Computed values

When CrAlGe (space group Fdd2) is calculated with r2SCAN, the absorption of a small sphere in water (400 to 700 nm) is 7.4 μm²/μm³ and the absorption of a small sphere in water (700 to 1350 nm) is 4.0 μm²/μm³.